Computed values

free-standing TiO$_{2}$ in the rutile structure (P42/mnm, (100) slab, thickness = 6 cation layers), (2×2) surface cell of 54 Å², 3 HF adsorbed per side by one-shot HSE06 on r²SCAN+rVV10 orbitals and geometries (remark: not checked against measurements; sensitive to the arrangement of H) → change in ionisation energy from the bare film (from the bulk band edge, mean of both faces) -0.06 eV
alpha-Si$_{3}$N$_{4}$, O dopant on a N site, Wyckoff 6c, CN = 3 (Si), d$_{avg}$ = 1.73 Å by r²SCAN with HSE06 band edges (remark: this method missed its lab check) → highest stable charge 1 e, lowest stable charge -1 e
AlH(iPr-amd) adsorbed on Al/Co-terminated CoAl(110), iPr-amd: N,N'-diisopropylacetamidinate by optB88-vdW//rev-vdW-DF2 (remark: the same calculation in rev-vdW-DF2 missed its lab check) → formation energy (against Al(s), CH4(g), NH3(g) and H2(g)) 2.71 eV
bare RuAl (110) substrate, C atom (bonded to H, C and 2 Co) of intact adsorbed dicobalt hexacarbonyl tert-butylacetylene, adsorbed at an areal density of 1.00/nm² by r²SCAN+rVV10 (remark: at best metastable, as a reacted form is lower) → bond length C-H 1.08 Å, bond length C-C 1.33 Å, shortest bond length C-Co 1.94 Å, longest bond length C-Co 1.95 Å, height above the adsorbate-free surface's top heavy atom 3.7 Å
H$_{2}$O on Ru(0001) in the presence of preadsorbed EtCp (1.9 ligands/nm²), slab area 1.59 × 10⁻¹⁴ cm² per cell by optB88-vdW//rev-vdW-DF2 (remark: the same calculation in rev-vdW-DF2 missed its lab check on clean surfaces) → adsorption energy (negative if bound) -0.49 eV
amorphous In-Ga oxide (In:Ga = 1:1), In atom (bonded to 4 O; 3.10 Å from the defect) at an O vacancy holding two H (charge 0; as two H on metals; the missing O was bonded to 2 In and 1 Ga; nearest metals Ga at 1.9 Å, In at 2.1 Å, In at 2.2 Å, Ga at 3.6 Å and In at 3.7 Å) by r²SCAN (remark: such values missed their lab check, which had only other elements; a learned potential made the glass) → quadrupole coupling C_Q of ¹¹⁵In -334 MHz, field-gradient asymmetry η 0.72
the reaction cyclo[CCCHCHCHCH]* + O* → cyclo[CCCCHCHCH]* + OH* on Mo(321) by harmonic transition-state theory on r²SCAN+rVV10//rev-vdW-DF2 (remark: the same calculation in rev-vdW-DF2 missed its lab check on barriers; the barrier may be too low, as DFT didn't follow the whole path) → log10 of the forward rate constant in s⁻¹ (200 °C, per site at unit coverages) -3.8, log10 of the forward rate constant in s⁻¹ (300 °C, per site at unit coverages) -1.0, log10 of the forward rate constant in s⁻¹ (400 °C, per site at unit coverages) 1.0, log10 of the backward rate constant in s⁻¹ (300 °C, per site at unit coverages) 4.5
monoclinic P21/c ZrO$_{2}$ with 6.25% cation-site Ba doping and 3.12% of O sites vacant for charge compensation, lattice-matched to the polar phase's (111) plane under 0% biaxial strain, own minimum-energy orientation, cation disorder from a single Zr$_{30}$Ba$_{2}$O$_{62}$ SQS by r²SCAN+rVV10 (remark: not checked against measurements; the monoclinic phase is strongly distorted) → mean static permittivity (at fixed strain) 22.3, static permittivity normal to the film (at fixed strain, with its long axis at about 55° to the film's normal, its twofold axis at about 55° to the film's normal and the normal within its obtuse angle) 24.7, mean optical permittivity 5.01, lowest principal static permittivity (at fixed strain) 20.1, middle principal static permittivity (at fixed strain) 21.4, highest principal static permittivity (at fixed strain) 25.3
H/Si(001)-(2×1), reaction PH3(g) + H* → PH2* + H2(g) (exchange with a surface group; the two bonds swap partners) at a surface Ge atom next to Ge, slab model with a 2.36 nm² lateral cell by r²SCAN+rVV10 (remark: not checked against measurements) → adsorption energy before reaction (negative if bound) -0.19 eV, reaction energy (from the separated reactants to the separated products) -0.31 eV, reaction energy (from the separated reactants to the adsorbed products, before desorption) -0.34 eV, desorption energy of the gaseous product 0.03 eV
gas-phase reaction Mo(MeCp)(CO)2(NO) → Mo(CO)2(NO) + MeCp by ωB97M-V//PBE0-D3(BJ) (remark: not checked against measurements; unsure, as CCSD(T) disagrees) → bond dissociation enthalpy at 298 K 495.6 kJ/mol, Gibbs energy of reaction at 298 K and 1 bar 432 kJ/mol, Gibbs energy of reaction at 500 K and 1 bar 386 kJ/mol, Gibbs energy of reaction at 700 K and 1 bar 342 kJ/mol
gaseous RuO2F, name: fluorodioxoruthenium by B2GP-PLYP-D3(BJ)//ωB97X-D3(BJ) (remark: not checked against measurements; the double hybrid and the other functionals disagree; spin-contaminated) → vertical ionization energy 12.23 eV
amorphous indium gallium zinc oxide with an atomic ratio of In:Ga:Zn = 2:1:2, hydroxyl's H at interstitial H (charge -1; with two electrons trapped on metals) by r²SCAN (remark: such values missed their lab check, which had only other elements; a learned potential made the glass; most sites may ionize in a larger cell; some sites aren't minima in HSE06; most sites include a lasting rearrangement of the glass; most sites are probably less stable than at charge +1) → size of the quadrupole coupling C_Q of ²H (mean over 16 sites) 0.230 MHz, size of the quadrupole coupling C_Q of ²H (lowest of 16 sites) 0.160 MHz, size of the quadrupole coupling C_Q of ²H (highest of 16 sites) 0.303 MHz, scatter (1σ) of the size of the quadrupole coupling C_Q of ²H (over 16 sites) 0.050 MHz, size of the quadrupole coupling C_Q of ²H (mean over the 3 sites where its O is bonded to 2 In and 1 Zn) 0.223 MHz, size of the quadrupole coupling C_Q of ²H (mean over the 3 sites where its O is bonded to 1 In and 1 Zn) 0.236 MHz
gaseous Ir(allyl)(CO)⁺, doublet, cation of: (allyl)(carbonyl)iridium by ωB97X-D3(BJ) → zero-point energy 2.184 eV
cleavage of the Zn–O bond in the Zn(OH)(H$_{2}$O)$_{2}$–OIn(OH)$_{2}$(H$_{2}$O) cluster (a model of In, Ga, Zn or Sn oxide, e.g. IGZO or ITO) by aqueous HF$_{2}$⁻, 1 M etchant, 3 extra explicit solvent waters, competing path to the lowest found, bond from metal to incoming group forms first by PBE0-D3(BJ)/SMD//B3LYP-D4 (remark: this method missed its lab check; the metal has fewer neighbors than in many solids, so may react far more easily than its film; the metal may hold too few waters; ωB97M-V's barriers on metals are below measured ones; forms with a further bridge, which can be much lower, were left out) → Gibbs energy barrier at 25 °C (largest rise from the reactants or any minimum reached first) 44.8 kJ/mol
amorphous indium gallium zinc oxide with an atomic ratio of In:Ga:Zn = 4:2:3, Zn atom (bonded to 5 O at 1.97 to 2.26 Å), sample 4, generated by quenching, no defect introduced by r²SCAN (remark: such values missed their lab check; a learned potential made the glass) → quadrupole coupling C_Q of ⁶⁷Zn 13.4 MHz, field-gradient asymmetry η 0.89
the reaction CH3CCHCH* → CH2CCHCH* + H* on Si-terminated PtSi(011) (axes b < a < c) by harmonic transition-state theory on RPBE//rev-vdW-DF2 → log10 of the forward rate constant in s⁻¹ (200 °C) 0.4, log10 of the forward rate constant in s⁻¹ (300 °C) 2.5, log10 of the forward rate constant in s⁻¹ (400 °C) 4.0, log10 of the backward rate constant in s⁻¹ (300 °C, per site at unit coverages) -0.4
Y-doped rutile TiO$_{2}$ with 2 Y replacing Ti and 2 interstitial H per 8 formula units, lowest arrangement found, stress-free, space group Ima2, the ideal rutile cell's axes a ≤ b by PBEsol (remark: the same calculation in r2SCAN+rVV10 missed its lab check; undoped rutile TiO2 comes out much too soft) → soft-mode frequency along a 218 cm-1, soft-mode frequency along b 218 cm-1, soft-mode frequency along c 130 cm-1, soft-mode share of the ionic permittivity along a 0.54, soft-mode share of the ionic permittivity along b 0.54, soft-mode share of the ionic permittivity along c 0.33
Cl loss from SiCl$_{4}$* to give SiCl$_{3}$* and Cl* on the Si-terminated (112) facet of tetragonal-phase MoSi$_{2}$ already carrying 7.3 N adatoms per nm², slab area 1.24 × 10⁻¹⁴ cm² per cell by harmonic transition-state theory on optB88-vdW//rev-vdW-DF2 (remark: the same calculation in rev-vdW-DF2 missed its lab check on clean surfaces' barriers; the surface itself rearranges; the layer rearranges into a lower form than its reference; the layer has a lower arrangement that the search missed; may include a further rebuilding of the surface) → log10 of the backward rate constant in s⁻¹ (300 °C, per site at unit coverages) -2.2
substrate-free 1L 2H-MoS$_{2}$ with one Hf adatom by r²SCAN+rVV10 (remark: the same atoms are lower as another defect; not checked against measurements) → formation energy when neutral (from hcp Hf) 3.63 eV
wurtzite GaN doped with 16.7% Er on the cation sites, 0 GPa, one Ga$_{40}$Er$_{8}$N$_{48}$ quasirandom supercell, spatially uniform +P to −P switching through P6_3/mmc by PBEsol (remark: the same calculation in r2SCAN+rVV10 missed its lab check; real films switch at far lower fields) → intrinsic coercive field from the path's steepest slope (forward) 29.3 MV/cm, intrinsic coercive field from the path's steepest slope (backward) 29.2 MV/cm
Hg$_{2}$Sr (space group Imma), r2SCAN-relaxed structure, a < b < c by LAK + Boltzmann transport with a constant mean free path (remark: the same calculation in r2SCAN missed its lab check; a component's sign depends on the scattering that is assumed) → ordinary weak-field Hall coefficient at 295 K (negative if electron-like) (field along a) -0.342 ×10⁻¹⁰ m³/C, ordinary weak-field Hall coefficient at 295 K (negative if electron-like) (field along b) 8.53 ×10⁻¹⁰ m³/C, ordinary weak-field Hall coefficient at 295 K (negative if electron-like) (field along c) -0.483 ×10⁻¹⁰ m³/C, ordinary weak-field Hall coefficient at 295 K (negative if electron-like) (averaged over directions) 2.57 ×10⁻¹⁰ m³/C
the gas-phase dissociation Nb(NtBu)(OH) → Nb(NtBu) + OH by PBE0-D3(BJ)//ωB97X-D3(BJ) (remark: not checked against measurements; a ground state's spin is unsure) → bond dissociation energy at 0 K 4.64 eV
dissociation of gas-phase SbHBr⁺ into SbH⁺ and Br by ωB97M-V//ωB97X-D3(BJ) (remark: not checked against measurements) → dissociation energy at 0 K 2.80 eV
elementary step Al(CH$_{3}$CH(CH$_{2}$)CH$_{3}$)(acac)_ad → Al(acac)_ad + CH$_{3}$CH(CH$_{2}$)CH$_{3}$_ad on the Al/Ir-terminated (110) face of IrAl, acac: acetylacetonate by RPBE//rev-vdW-DF2 → activation barrier from the adsorbed reactant 0.13 eV
B$_{4}$C (space group Cm), Fe interstitial by HSE06 (remark: a lower state may be missing; this method missed its lab check on levels) → zero phonon line (hole capture at charge 0) 1.99 eV, relaxation energy (hole capture at charge 0) 0.40 eV, mean phonon energy (hole capture at charge 0) 69 meV, lower bound on the Huang Rhys factor (hole capture at charge 0) 5.8, classical barrier to nonradiative capture (hole capture at charge 0) 1.55 eV, emission peak if radiative (hole capture at charge 0) 1.59 eV
bare CoSi2(111), ending in a Si-Co-Si trilayer, F atom (bonded to Si; one of 2 alike) of intact adsorbed SiF2, coverage 0.91 per nm² by r²SCAN ΔSCF on r²SCAN+rVV10 geometries (remark: its lab check passed, but had no case like this) → core-level F 1s binding energy (from the Fermi level, calibrated to one measured line) 685.64 eV
tetragonal ZrO$_{2}$, F interstitial by r²SCAN → distance from the F atom to its nearest neighbour, Zr (charge +3) 2.08 Å
gaseous RhCp(NMe3)⁻, doublet, anion of: (cyclopentadienyl)(trimethylamine)rhodium by B2GP-PLYP-D3(BJ)//ωB97X-D3(BJ) (remark: a ground state's spin is unsure; spin-contaminated; an electronic state is unsure; the ion is at best metastable) → electronic energy of the quartet relative to the doublet -0.07 eV
InGaZnO$_{4}$ in the amorphous phase, Zn atom (bonded to 5 O; 3.22 Å from the defect) at interstitial H (charge -1; as a hydroxyl; nearest metals Ga at 2.3 Å, Ga at 2.4 Å, Ga at 2.7 Å, Zn at 2.7 Å and Zn at 2.7 Å) by LAK on r²SCAN geometries (remark: such values missed their lab check; a learned potential made the glass; the structure isn't a minimum in HSE06; it may ionize in a larger cell; metals trap two of the electrons, and in HSE06 such forms are almost never as stable as charge +1; includes a lasting rearrangement of the glass) → quadrupole coupling C_Q of ⁶⁷Zn 14.7 MHz
reaction Ti(N(CH3)2)2Cl2(g) + 6 SiH3Cl(g) → TiSi2(s) + 2 CH3NCH2(g) + 4 SiCl2(g) + 10 H2(g) by r²SCAN+rVV10//rev-vdW-DF2 (remark: this method missed its lab check, putting depositions too far uphill) → electronic reaction energy 9.72 eV, reaction free energy with each gas at 1 bar (200 °C) 3.57 eV, reaction free energy with each gas at 1 bar (300 °C) 2.47 eV, reaction free energy with each gas at 1 bar (400 °C) 1.35 eV
rutile TiO$_{2}$, (111) film clamped to the lattice of RhO2, space group C2/m, the ideal rutile cell's axes a ≤ b, single domain at 0 K and fixed strain by LDA (remark: the same calculation in r2SCAN+rVV10 missed its lab check; its symmetry isn't settled; undoped rutile TiO2 comes out much too soft) → mean static permittivity 237, static permittivity normal to the film 297, static permittivity along a 150, static permittivity along b 150, static permittivity along c 412
the gas-phase reaction Zr(OEt)4 + H2O → Zr(OH)(OEt)3 + EtOH by transition-state theory on ωB97M(2)//PBE0-D3(BJ) (remark: not checked against measurements; the saddle lies below the separated products; the reactants first form a complex; the barrier from the reactants' complex may be much higher) → log10 of the rate per molecule in s⁻¹ under 100 Pa of the co-reactant (200 °C) 2.4, log10 of the rate per molecule in s⁻¹ under 100 Pa of the co-reactant (300 °C) 2.3, log10 of the rate per molecule in s⁻¹ under 100 Pa of the co-reactant (400 °C) 2.2